Compound; Space group; System; Functional; Surface energy [J/m²]
Cr3Se4; Fd-3m; (100) face; DFT-r2SCAN; 0.60